Computed values

ZnO(0001) (wurtzite, hydroxylated, 5.6 bridging OH/nm²), surface Zn atom (bonded to H and 3 O; 1.4 Å below the adsorbate-free surface's top heavy atom) beside intact adsorbed trisilylamine, surface concentration Γ = 0.92 nm⁻² by HSE06 ΔSCF on r2SCAN+rVV10 geometries (remark: its lab check passed, but had no case like this; the slab has an unscreened polarization field; the slab's own field lowers the top's lines by roughly 0.2 eV against the substrate's; its calibration, in a metal, may not carry over; at best metastable, as a reacted form is lower; a bond of the surface opens) => Zn 2p3/2 binding energy (referenced to the vacuum level of the adsorbate-free surface, calibrated to one measured line) 1024.45 eV